When a neutral B vacancy (site 3 of 3) in URuB4 (space group Cmmm) (24-atom cell) is calculated with DFT-PBEsol, the mean outward shift of the defect site's first shell of neighbours is -0.034 Å and the largest shift of a host atom is 0.149 Å.
When neutral cobalt on the iridium site in Co1 Ir1 W2 (space group P4/mmm) (cell size N_atoms = 32) is calculated with DFT-r2SCAN, the mean outward shift of the defect site's first shell of neighbours is -0.033 Å and the largest shift of a host atom is 0.042 Å.
We ran DFT-r2SCAN on a neutral vacancy on the zirconium sublattice in Hf3 Ni1 Sb2 Zr3 (space group P31m) (cell size N_atoms = 27) and found that its mean outward shift of the defect site's first shell of neighbours is -0.023 Å and its largest shift of a host atom is 0.082 Å.
We ran r²SCAN+D3(BJ) on a neutral S vacancy in Ga2SeS (space group R3m) (28-atom cell) and found that its mean outward shift of the defect site's first shell of neighbours is -0.215 Å and its largest shift of a host atom is 0.245 Å.